First-principles data

T-phase (P42/nmc) ZrO2 (001) film with 6 layers of metal ions and vacuum on both sides, 2 adsorbed NH3 per face per 26 Å² surface unit cell, indices based on a 3.6 × 3.6 × 5.2 Å unit cell by r²SCAN+rVV10 (remark: not checked against measurements; it may have no barrier to the lower form; only metastable) => tensile surface stress along the 5.08 Å in-plane lattice vector (compression negative) -0.59 N/m, in-plane surface stress normal to the 5.08 Å lattice vector (positive = tensile) -0.59 N/m, magnitude of the surface stress f_xy (x along the 5.08 Å cell edge) 1.60 N/m